Computed values

Within r²SCAN, cobalt cyanamide (space group P6₃/mmc, no. 194) (remark: doubtful: a missing or small moment may come from starting with too little spin, or none) is found to have an energy of formation of 0.19 eV per atom.
Within r²SCAN+D3(BJ), Nb₃S₅Te (space group Cm, no. 8) (remark: without LO-TO splitting) is found to have a top optical phonon of 381 cm⁻¹.
Within HISS+SOC, CaSiSeO6 (space group P312) is found to have a computed smallest direct gap of 7.093 eV, a shear modulus (Hill average) of 85.97 GPa, a Young's modulus (Hill average) of 216.6 GPa, an elastic constant C11 of 385.7 GPa, an elastic constant C12 of 133.6 GPa and an elastic constant C13 of 62.41 GPa.
ZnNi₂Au (space group I4̄m2, no. 119) was studied in LAK, where its energy of formation equals 0.00 eV per atom.
NbZrGe2As2 (space group P4mm) was studied in MACE-MPA-0 (machine-learned potential) (remark: without LO-TO splitting), where its top optical phonon equals 250 cm⁻¹.
BeRbK₃As₂ (space group R3m, no. 160) (fixed K₃RbBeP₂ cell) was studied in r²SCAN, where its static permittivity equals 7.3.
Within r²SCAN, vanadium digermanide (space group I4/mmm, no. 139) is found to have a density of 7.502 g/cm³, a mean distance to the nearest neighbour of 2.637 Å, a lattice constant a of 3.260 Å, a lattice constant c of 8.175 Å and a mean distance from the V site to its 10 nearest neighbours of 2.677 Å.
NbTaRb₂S₆ (space group Imm2, no. 44) was studied in PBEsol (remark: doubtful: the cells may differ in a second way, such as a distortion that only some of them made, so their differences needn't come from the stated change), where its highest zone-centre vibration of the computed cell equals 485.0 cm⁻¹.
CrBr₂Cl (space group P1, no. 1) was studied in rVV10, where its energy of formation equals -1.17 eV per atom.
Within PBEsol, Mg2CuGaSe4 (space group I-42m) (+2.4% uniaxial strain along [110], other dimensions held) is found to have an energy relative to the unstrained cell of 3.829 meV/atom and a uniaxial stress, positive in tension of 2.112 GPa.
Within r²SCAN, Ag₂GeSiSe₄ (space group Fmm2, no. 42) is found to have a mean electron mass of 0.32 electron masses.
Mo₄Ti₃Ta (space group Pmmm, no. 47) was studied in PBEsol, where its resistivity at 300 K equals 28.0 μΩ cm.
AgCuGeS₂Te (space group Cm, no. 8) was studied in PBEsol, where its lowest optical phonon at the zone centre (negative if imaginary) equals 41.75 cm⁻¹.
BeTe (space group F-43m) (+0.5% uniaxial strain along [001]) was studied in PET-MAD-S 1.6 (machine-learned potential), where its energy relative to the unstrained cell equals 0.229 meV/atom and its uniaxial stress, positive in tension equals 0.500 GPa.
Within r²SCAN, Zn₂Ag₃Ta (space group P4/mmm, no. 123) is found to have a density of states within about 0.2 eV of the Fermi level of 0.378 states/eV per atom, a Drude plasma energy (mean over directions) of 6.742 eV, a Drude plasma energy (in the basal plane) of 7.384 eV, a Drude plasma energy (along c) of 5.225 eV, a resistivity times mean free path, ρλ (mean over directions) of 9.615 10⁻¹⁶ Ω m² and a resistivity times mean free path, ρλ (in the basal plane) of 8.039 10⁻¹⁶ Ω m².
GaAuCa₂ (space group Fm3̄m, no. 225) was studied in SCAN, where its density of states within about 0.2 eV of the Fermi level equals 0.479 states/eV per atom and its mean Fermi velocity equals 8.964 10⁵ m/s.